## ZrNbB4 [P6/mmm]
DFT (r2SCAN) results
computed Eg: 0.00 eV